an isolated neutral Se–Sb atom pair (ΔE = E_pair − ΣE_atom, lowest electronic state identified) was studied in scalar-relativistic ωB97M-V (remark: not checked against measurements), where its interaction energy at a separation of 1.3 Å equals 55.76 eV, its interaction energy at a separation of 1.4 Å equals 36.35 eV, its interaction energy at a separation of 1.5 Å equals 23.02 eV, its interaction energy at a separation of 1.6 Å equals 13.81 eV, its interaction energy at a separation of 1.8 Å equals 3.277 eV and its interaction energy at a separation of 2 Å equals -1.243 eV.